First-principles data

crystal  symmetry  functional  bulk modulus B [GPa]
MnCu4Te3Se  Cm, #8  PET-OMat-S (machine-learned potential)  53
RhRuCaC2  I-4m2, #119  DFT-PBEsol  125
Sr2PAt  R-3m, #166  DFT-PBEsol  31
ordered InP0.25As0.25Sb0.5  P3m1, #156  MACE-MPA-0 (machine-learned potential)  47
Tl3Rb6AsP2  C2, #5  DFT-PBEsol  16
AlZn8Mg3  R3m, #160  PET-OMat-S (machine-learned potential)  64
BiSc5Se4  Immm, #71  SevenNet-0 (machine-learned potential)  75
Al3Ca2Se6  C2/m, #12  DFT-r2SCAN  55